Computed values

Calculations on Cs3Pb2I4Cl3 (Imm2) with r2SCAN+rVV10 yield a calculated smallest direct band-gap energy E$_g$,dir of 2.20 eV and a calculated band gap in the presence of spin-orbit coupling of 1.37 eV. With HSE06, we obtain for GaPOS$_3$ (#1) a calculated smallest direct band-gap energy E$_g$,dir of 4.21 eV and a calculated band gap in the presence of spin-orbit coupling of 4.12 eV. Calculations on VLiK$_2$Cl$_6$ (#225) with r2SCAN+U yield a calculated smallest direct band-gap energy E$_g$,dir of 1.62 eV. Calculations on Ir$_2$CaP$_2$ (#154) with HSE06 yield a calculated smallest direct band-gap energy E$_g$,dir of 0.72 eV, a calculated band gap in the presence of spin-orbit coupling of 0.57 eV and a calculated E$_g$^dir (with SOC) of 0.59 eV. Calculations on Y$_2$TbCs$_3$S$_6$ (#12) with HSE06 (remark: 4f levels left out) yield a calculated smallest direct band-gap energy E$_g$,dir of 3.37 eV. Calculations on AlSrB$_3$O$_7$ (#67) with HSE06 yield a calculated smallest direct band-gap energy E$_g$,dir of 7.43 eV and a calculated band gap in the presence of spin-orbit coupling of 7.43 eV. Calculations on NaRbSe (#129) with HSE06 yield a calculated smallest direct band-gap energy E$_g$,dir of 3.04 eV, a calculated band gap in the presence of spin-orbit coupling of 2.84 eV and a calculated E$_g$^dir (with SOC) of 2.91 eV. Calculations on NaLiCoO3 (C2/c) with HSE06 yield a calculated smallest direct band-gap energy E$_g$,dir of 2.34 eV. With HSE06, we obtain for LaLiCs$_2$F$_6$ (#225) a calculated smallest direct band-gap energy E$_g$,dir of 9.41 eV and a calculated band gap in the presence of spin-orbit coupling of 9.13 eV. With r2SCAN+rVV10, we obtain for C8H4F3NO3 (Pnma) a calculated smallest direct band-gap energy E$_g$,dir of 3.03 eV. With r2SCAN+rVV10, we obtain for C$_{12}$H$_{15}$N$_3$O (#2) a calculated smallest direct band-gap energy E$_g$,dir of 3.50 eV. Calculations on KBa2Cr2F11 (I4/mmm) with HSE06 yield a calculated smallest direct band-gap energy E$_g$,dir of 5.97 eV. With HSE06, we obtain for LaBaO$_2$Cl (#99) a calculated smallest direct band-gap energy E$_g$,dir of 4.87 eV and a calculated band gap in the presence of spin-orbit coupling of 4.59 eV. Calculations on Al$_2$CaTe$_4$ (#66) with HSE06 yield a calculated smallest direct band-gap energy E$_g$,dir of 2.27 eV, a calculated band gap in the presence of spin-orbit coupling of 1.94 eV and a calculated E$_g$^dir (with SOC) of 2.19 eV. Calculations on MoSn$_2$F$_8$ (#2) with HSE06 yield a calculated smallest direct band-gap energy E$_g$,dir of 2.21 eV. With HSE06, we obtain for CrOF (Pmmn) a calculated smallest direct band-gap energy E$_g$,dir of 4.08 eV. Calculations on Zr$_3$Tm$_4$O$_{12}$ (#2) with HSE06 (remark: 4f levels left out) yield a calculated smallest direct band-gap energy E$_g$,dir of 6.03 eV. Calculations on Ca$_4$NH$_5$ (#71) with HSE06 yield a calculated smallest direct band-gap energy E$_g$,dir of 2.49 eV and a calculated band gap in the presence of spin-orbit coupling of 2.44 eV. With HSE06, we obtain for CsFeF4 (Pmma) a calculated smallest direct band-gap energy E$_g$,dir of 4.89 eV. With HSE06, we obtain for MnRb$_3$F$_7$ (#127) a calculated smallest direct band-gap energy E$_g$,dir of 4.16 eV. Calculations on ThPa2O6 (P-3m1) with HSE06 yield a calculated smallest direct band-gap energy E$_g$,dir of 1.55 eV. With HSE06, we obtain for MnVO4 (Pc) a calculated smallest direct band-gap energy E$_g$,dir of 1.86 eV. Calculations on FeCa$_2$SbO$_6$ (#87) with HSE06 yield a calculated smallest direct band-gap energy E$_g$,dir of 3.79 eV and a calculated band gap in the presence of spin-orbit coupling of 3.54 eV. Calculations on RbBiP2S6 (P21) with HSE06 yield a calculated smallest direct band-gap energy E$_g$,dir of 3.21 eV, a calculated band gap in the presence of spin-orbit coupling of 2.40 eV and a calculated E$_g$^dir (with SOC) of 2.52 eV.